Simulation summary

Formula & Space group & System & Theory & Surface energy per unit area [J/m²] \\
\hline
barium zinc beryllium oxide (Ba$_8$Zn$_{15}$BeO$_{24}$) & Fmm2, #42 & (110) slab & r²SCAN & 1.01 \\
potassium tungsten nitride (K$_3$W$_2$N$_5$) & I4$_1$, #80 & (120) slab & r²SCAN & 1.03 \\